DFT results

compound  space group  method  stiffness coefficient c44 [GPa]  stiffness coefficient c55 [GPa]  stiffness coefficient c66 [GPa]
Mn5Al  Cmmm  r2SCAN meta-GGA  99.9  106  97.8